Au2Cd [Cmcm], (001) surface by RPBE -> E_ad of O using RPBE 2.21 eV, RPBE E_ad(OOH) 4.30 eV, RPBE adsorption energy of O relative to that of OOH -2.09 eV
Sm3Sc(HO2)(SeO4)4(OH)3·4H2O [P1] by HSE (remark: 4f levels left out) -> calculated smallest direct band-gap energy E_g,dir 4.65 eV, calculated band gap in the presence of spin-orbit coupling 4.57 eV
Sc8Pt24B [P63mc] by r²SCAN -> K_0 214 GPa
(001) Hf2S3 surface [Fddd], sites: 1 by RPA, on RPBE's structures -> H adsorption energy (RPA) -0.14 eV
Tl4TiRu3O14 [R-3m] by r²SCAN -> total magnetic moment per atom 0.27 μB per atom
(21-32) ThNi2Ir3 surface [P6/mmm], treated as non-magnetic by r²SCAN -> E_surf 2.39 J/m2
(11-2) CaLaInSnO6 surface [Pc] by r²SCAN -> E_surf 1.31 J/m2
(121) TaW2Co2NiB3 surface [Pnma], treated as non-magnetic by r²SCAN -> WF 4.58 eV
(001) ScTi5N4 surface [Pmmm] by r²SCAN -> E_surf 1.86 J/m2
LiNbO3-type ZnGeO3 [R3c], (01-15) surface by r²SCAN (remark: may be polar) -> E_surf 1.55 J/m2
(10-13) Hf7N surface [P63/mmc] by r²SCAN -> E_surf 2.10 J/m2
NaTi2(AsO4)3 [R-3] by r²SCAN -> cell volume per atom 14.0 Å3/atom
Sr3PBr3 [I4132] by HSE -> calculated band-gap energy 2.71 eV
Be3N2 [R-3c] by r²SCAN -> E_f -0.99 eV per atom [experiment: Be3N2 (Ia-3): formation enthalpy -135.7 kcal/mol, or -1.177 eV/atom (298 K)]
TlInTeO6 [P42nm] by r2SCAN+rVV10 -> K_0 170 GPa
TlTaF8 [P-1] by r²SCAN -> ρ_calc 4.95 g/cm³, energy above the convex hull of competing phases 22 meV/atom, crystal binding energy relative to isolated atoms 4.57 eV per atom